Within rev-vdW-DF2, CH3C(C)CHC(CH3)CHO* + O* → CH3C(C)CHC(CH3)CO* + OH* on Ru(0001) (remark: not checked against measurements) is found to have a surface reaction energy ΔE, each adsorbate in its own cell of 0.04 eV.

CH3C(C)O(a) → CH3CC(a) + O(a) on the Cu(111) facet was studied in optB88-vdW//rev-vdW-DF2 (remark: not checked against measurements), where its surface reaction energy ΔE, each adsorbate in its own cell equals 0.25 eV.